the gas-phase formation of CuH and SiHCl₃ from CuCl and SiH₂Cl₂ via ligand exchange was studied in transition-state theory with Eckart tunneling on CCSD(T)//ωB97X-D3(BJ) (remark: not checked against measurements; its basis overbinds saddles with such heavy atoms, so the barrier is probably too low), where its log10 of the bimolecular rate constant in cm³/(molecule·s) at 100 °C (high-pressure limit) equals -15.9, its log10 of the bimolecular rate constant in cm³/(molecule·s) at 200 °C (high-pressure limit) equals -15.3, its log10 of the bimolecular rate constant in cm³/(molecule·s) at 300 °C (high-pressure limit) equals -14.9 and its log10 of the bimolecular rate constant in cm³/(molecule·s) at 400 °C (high-pressure limit) equals -14.6.
Within transition-state theory with Eckart tunneling on PBE0-D3(BJ)//ωB97X-D3(BJ), the gas-phase reaction between SiHCl₃ and SiCl₂ yielding the insertion product SiHCl₂SiCl₃ (remark: the same calculation in ωB97M-V missed its lab check on rates; may be far slower at low pressure) is found to have a log10 of the bimolecular rate constant in cm³/(molecule·s) at 100 °C (high-pressure limit) of -19.2, a log10 of the bimolecular rate constant in cm³/(molecule·s) at 200 °C (high-pressure limit) of -18.3, a log10 of the bimolecular rate constant in cm³/(molecule·s) at 300 °C (high-pressure limit) of -17.7 and a log10 of the bimolecular rate constant in cm³/(molecule·s) at 400 °C (high-pressure limit) of -17.3.
Within transition-state theory with Eckart tunneling on PW6B95-D3(BJ)//ωB97X-D3(BJ), the gas-phase reaction HfI4 + HOSiH2OSiH2OH → Hf(OSiH2OSiH2OH)I3 + HI (second reactant: a molecular model of a pair of neighbouring silanols; surface modeled: silica) (remark: not checked against measurements; a proton relay through the neighboring OH wasn't searched, and can be far lower; another of the model's groups binds in the highest saddle, which may lie too low; overstated, as the saddle lies below the reactants) is found to have a log10 of the bimolecular rate constant in cm³/(molecule·s) at 100 °C (high-pressure limit) of -9.7, a log10 of the bimolecular rate constant in cm³/(molecule·s) at 200 °C (high-pressure limit) of -10.2, a log10 of the bimolecular rate constant in cm³/(molecule·s) at 300 °C (high-pressure limit) of -11.1 and a log10 of the bimolecular rate constant in cm³/(molecule·s) at 400 °C (high-pressure limit) of -11.8.
Within transition-state theory with Eckart tunneling on PBE0-D3(BJ)//ωB97X-D3(BJ), the gas-phase protolysis Ru(C2H5)Cp(CO)2 + H2O2 → Ru(OOH)Cp(CO)2 + C2H6 (remark: the same calculation in ωB97M-V missed its lab check on rates) is found to have a log10 of the bimolecular rate constant in cm³/(molecule·s) at 100 °C (high-pressure limit) of -40.7, a log10 of the bimolecular rate constant in cm³/(molecule·s) at 200 °C (high-pressure limit) of -35.2, a log10 of the bimolecular rate constant in cm³/(molecule·s) at 300 °C (high-pressure limit) of -31.6 and a log10 of the bimolecular rate constant in cm³/(molecule·s) at 400 °C (high-pressure limit) of -29.0.
the gas-phase silylation Ti(N(CH3)2)3Cp + SiH4 → Ti(N(CH3)2)2(SiH3)Cp + HN(CH3)2 was studied in transition-state theory with Eckart tunneling on ωB97M-V//ωB97X-D3(BJ) (remark: not checked against measurements), where its log10 of the bimolecular rate constant in cm³/(molecule·s) at 100 °C (high-pressure limit) equals -31.4, its log10 of the bimolecular rate constant in cm³/(molecule·s) at 200 °C (high-pressure limit) equals -27.6, its log10 of the bimolecular rate constant in cm³/(molecule·s) at 300 °C (high-pressure limit) equals -25.1 and its log10 of the bimolecular rate constant in cm³/(molecule·s) at 400 °C (high-pressure limit) equals -23.3.
Within transition-state theory with Eckart tunneling on PW6B95-D3(BJ)//ωB97X-D3(BJ), the reaction of HfCl₄ with HCOOH to form Hf(HCOO)Cl₃ and HCl in the gas phase (remark: the same calculation in ωB97M-V missed its lab check on rates) is found to have a log10 of the bimolecular rate constant in cm³/(molecule·s) at 100 °C (high-pressure limit) of -15.5, a log10 of the bimolecular rate constant in cm³/(molecule·s) at 200 °C (high-pressure limit) of -15.1, a log10 of the bimolecular rate constant in cm³/(molecule·s) at 300 °C (high-pressure limit) of -14.8 and a log10 of the bimolecular rate constant in cm³/(molecule·s) at 400 °C (high-pressure limit) of -14.6.
Within transition-state theory with Eckart tunneling on r2SCAN-D4//ωB97X-D3(BJ), the gas-phase protolysis Ir(EtCp)(chd) + N2H4 → Ir(NH2NH)(chd) + EtCpH (EtCpH: 1-ethylcyclopentadiene, chd: 1,3-cyclohexadiene) (remark: the same calculation in ωB97M-V missed its lab check on rates) is found to have a log10 of the bimolecular rate constant in cm³/(molecule·s) at 100 °C (high-pressure limit) of -30.2, a log10 of the bimolecular rate constant in cm³/(molecule·s) at 200 °C (high-pressure limit) of -26.9, a log10 of the bimolecular rate constant in cm³/(molecule·s) at 300 °C (high-pressure limit) of -24.7 and a log10 of the bimolecular rate constant in cm³/(molecule·s) at 400 °C (high-pressure limit) of -23.1.
Within transition-state theory with Eckart tunneling on PBE0-D3(BJ)//ωB97X-D3(BJ), the gas-phase reaction HF + cyclo[CH2SiH2CH2SiH2] → CH3SiH2CH2SiH2F (second reactant: a molecular model of a carbosilane ring of two Si; surface modeled: a low-k organosilicate) (remark: not checked against measurements) is found to have a log10 of the bimolecular rate constant in cm³/(molecule·s) at 100 °C (high-pressure limit) of -25.6, a log10 of the bimolecular rate constant in cm³/(molecule·s) at 200 °C (high-pressure limit) of -22.9, a log10 of the bimolecular rate constant in cm³/(molecule·s) at 300 °C (high-pressure limit) of -21.1 and a log10 of the bimolecular rate constant in cm³/(molecule·s) at 400 °C (high-pressure limit) of -19.8.